{"compound": "Sr2Ru2Ga3", "space_group": "C2/m", "method": "r²SCAN", "interband ε2 (3 eV)": 9.2, "interband ε2 (5 eV)": 5.3}
{"compound": "Y3BiS6", "space_group": "R-3", "method": "r2SCAN+rVV10", "electron density of states mass [m_e]": 0.98, "effective density of conduction states at 300 K [per cm³]": 2.4e+19, "distance to the next conduction band [eV]": 0.02, "hole mass [m_e]": 1.0, "hole density of states mass [m_e]": 2.0, "effective density of valence states at 300 K [per cm³]": 7e+19}
{"compound": "CuPt3Pd6", "space_group": "P2_1/m", "method": "r²SCAN", "site moments (Cu) [μB]": 0.03}
{"compound": "Y5Ca", "space_group": "Cm", "method": "r²SCAN", "mean Bader basin volume (Ca) [Å³]": 18.7, "mean Bader basin volume (Y) [Å³]": 37.2}
{"compound": "RbFeCoP2", "space_group": "I-4m2", "method": "HSE06", "calculated band gap [eV]": 0.0}
{"compound": "HfVW", "space_group": "Imma", "method": "r²SCAN", "interband ε2 (3 eV)": 19, "interband ε2 (5 eV)": 10}
{"compound": "Hg2MgTl3F9", "space_group": "P-3m1", "method": "r²SCAN", "mean Bader charge (Tl) [e]": 0.89, "mean Bader charge (Mg) [e]": 1.79, "mean Bader charge (Hg) [e]": 1.32, "mean Bader charge (F) [e]": -0.79}
{"compound": "In14Pt11Ce6", "space_group": "C2/m", "method": "r²SCAN", "mean Bader charge (Ce) [e]": 1.49, "mean Bader charge (Pt) [e]": -1.35, "mean Bader charge (In) [e]": 0.43}
{"compound": "Co3ScP2", "space_group": "C2/m", "method": "r²SCAN", "log moment slope with log volume": 12.0, "hydrostatic bulk modulus [GPa]": 206}
{"compound": "MnCl2·2H2O", "space_group": "C2/m", "method": "r2SCAN+U+rVV10", "magnetic moment [μB per atom]": 0.0}
{"compound": "HgBeTe2", "space_group": "P-4m2", "method": "HSE06", "calculated band gap [eV]": 1.2}
{"compound": "FeY3Sr", "space_group": "Pm-3m", "method": "r²SCAN", "interband ε2 (0.5 eV)": 36, "interband ε2 (0.75 eV)": 29, "interband ε2 (1 eV)": 23, "interband ε2 (1.25 eV)": 20, "interband ε2 (1.5 eV)": 25, "interband ε2 (2 eV)": 15}
{"compound": "Pu2Ba2O7", "space_group": "Imma", "method": "r2SCAN+U", "mean Bader basin volume (Ba) [Å³]": 24.5, "mean Bader basin volume (Pu) [Å³]": 15.0, "mean Bader basin volume (O) [Å³]": 15.4}
{"compound": "BaSbBr", "space_group": "P2_1/m", "method": "r2SCAN+rVV10", "electrons per atom (filled shells, Br 4p)": 5.8, "band centre from the Fermi level (filled shells, Br 4p) [eV]": -4.72}
{"compound": "SnGaV6", "space_group": "Amm2", "method": "r²SCAN", "volume [Å³ per atom]": 15}
{"compound": "Ba3Sb2O8", "space_group": "R-3m", "method": "r²SCAN", "mean Bader charge (Ba) [e]": 1.65, "mean Bader charge (Sb) [e]": 2.78, "mean Bader charge (O) [e]": -1.31}
{"compound": "Zr4ScN4", "space_group": "I4/m", "method": "r²SCAN", "absorption of a small sphere in water (400 to 700 nm) [μm²/μm³]": 26, "absorption of a small sphere in water (700 to 1350 nm) [μm²/μm³]": 5.2}
{"compound": "SnBiAcO6", "space_group": "P-31c", "method": "r²SCAN", "bulk modulus [GPa]": 122}
{"compound": "SnLa4SbS2", "space_group": "P2/m", "method": "r2SCAN+rVV10", "reflectance (450 nm) [%]": 33, "reflectance (550 nm) [%]": 32, "reflectance (633 nm) [%]": 33, "reflectance (650 nm) [%]": 33}
{"compound": "Ni4MnLa2Ge3", "space_group": "P-4m2", "method": "r²SCAN", "mean Bader basin volume (La) [Å³]": 20.6, "mean Bader basin volume (Mn) [Å³]": 13.7, "mean Bader basin volume (Ni) [Å³]": 15.2, "mean Bader basin volume (Ge) [Å³]": 18.4}
{"compound": "vanadium dioxide", "space_group": "P2_1/c", "method": "r2SCAN+U", "magnetisation [T]": 0.38}
{"compound": "Sc5Ni2Te2", "space_group": "Pnma", "method": "r²SCAN", "bulk modulus [GPa]": 76}
{"compound": "ScLa2SbO7", "space_group": "Imma", "system": "121Sb Mössbauer spectrum", "method": "r²SCAN", "isomer shift against InSb (Sb) [mm/s]": 7.91, "quadrupole coupling (Sb) [mm/s]": -5.33, "field gradient Vzz (Sb) [×10²¹ V/m²]": 12.1, "field gradient's asymmetry (Sb)": 0.26}
{"compound": "IrRhHf2", "space_group": "Cmcm", "system": "193Ir Mössbauer spectrum", "method": "r²SCAN", "isomer shift against Ir metal (Ir) [mm/s]": 1.16}
{"compound": "Zn5NiZr6", "space_group": "Immm", "method": "r²SCAN", "states at the Fermi level [per eV per atom]": 0.30}
{"compound": "NiMgO2", "space_group": "P4/mmm", "method": "r2SCAN+U shifted to the HSE06 gap", "refractive index at long wavelengths": 1.96, "electronic permittivity": 3.84, "refractive index at 589 nm": 2.00, "birefringence at long wavelengths": 0.008, "birefringence at 589 nm": 0.008, "Abbe number": 30}
{"compound": "CoRb4O4", "space_group": "P4_2/nmc", "method": "r2SCAN+U", "field gradient Vzz (Rb) [×10²¹ V/m²]": 4.62, "field gradient's asymmetry (Rb)": 0.56, "quadrupole coupling size (Rb) [MHz]": 14.9, "highest NQR line (Rb) [MHz]": 7.83, "field gradient Vzz (Co) [×10²¹ V/m²]": 0.10, "field gradient's asymmetry (Co)": 0.00}
{"compound": "GaZn16Mg2", "space_group": "R3m", "method": "r²SCAN", "states at the Fermi level per eV per atom of its element (Zn 3d)": 0.007, "states at the Fermi level per eV per atom of its element (Ga 4s)": 0.077, "states at the Fermi level per eV per atom of its element (Ga 4p)": 0.45}
{"compound": "Ru5MnHf4", "space_group": "P4/mmm", "method": "r²SCAN", "shear modulus [GPa]": 103, "Young's modulus [GPa]": 263, "Poisson ratio": 0.28, "density [g/cm³]": 13, "hydrostatic bulk modulus [GPa]": 201, "universal anisotropy index": 0.19}
{"compound": "Nb3TiBa4O12", "space_group": "Im-3m", "method": "r2SCAN+U", "wavelength (dip in reflectance) [nm]": 600, "reflectance (dip in reflectance) [%]": 0.0}
{"compound": "Mn4VTa", "space_group": "F-43m", "method": "r²SCAN", "unscreened plasma energy of free electrons [eV]": 1.77, "lowest plasmon [eV]": 9.85, "sunlight absorbed by an opaque piece [%]": 38, "daylight through a 10 nm film [%]": 15, "mean interband ε2 from 800 to 2500 nm": 58}
{"compound": "ZnIr4Hf2Sc", "space_group": "R-3m", "method": "r²SCAN", "colour CIELAB (L*)": 70, "colour CIELAB (a*)": 4, "colour CIELAB (b*)": 2, "colour CIELAB (C*)": 5}